Calculated properties

A-site-ordered perovskite BiCu3Mn4O12 was studied in r2SCAN, where its shear modulus equals 109 GPa and its Young's modulus equals 283 GPa.
BaCdS2 (Pmc21) was studied in r²SCAN+rVV10, where its shear modulus equals 21 GPa and its Young's modulus equals 55 GPa.
In experiments on YVO4 (I41/amd), the Young's modulus is 133 GPa. Within r2SCAN, scheelite-type yttrium orthovanadate is found to have a shear modulus of 64 GPa and a Young's modulus of 169 GPa.
Within r2SCAN, Cu2MgIn2S5 (C2221) is found to have a shear modulus of 25 GPa and a Young's modulus of 68.2 GPa.
ScSbS3 (P21/m) was studied in r²SCAN+rVV10, where its shear modulus equals 19 GPa and its Young's modulus equals 49 GPa.
Within r2SCAN, NaCuSe2 (Pnnm) is found to have a shear modulus of 14 GPa and a Young's modulus of 37 GPa.
Ni(NH3)2C2O4 (C2/c) was studied in r²SCAN+rVV10, where its shear modulus equals 7 GPa and its Young's modulus equals 21 GPa.
Within r2SCAN, dititanium nitride (P4/nmm) is found to have a shear modulus of 118 GPa and a Young's modulus of 296 GPa.
Mn5ZnGa4 (P4/mmm) was studied in r2SCAN, where its shear modulus equals 58 GPa and its Young's modulus equals 144 GPa.
Within r2SCAN, ZrTa2B6 (P6/mmm) is found to have a shear modulus of 230 GPa and a Young's modulus of 546 GPa.
In experiments on Al2O3 (R-3c), the Young's modulus is 379 GPa (FP alumina fibre). In experiments on Al2O3 (phase not stated), the shear modulus is 163.4 GPa. Within r2SCAN, alumina (Cc) is found to have a shear modulus of 35.6 GPa and a Young's modulus of 94 GPa.
antimony pentoxide (C2/c) was studied in r²SCAN+rVV10, where its shear modulus equals 91 GPa and its Young's modulus equals 229 GPa.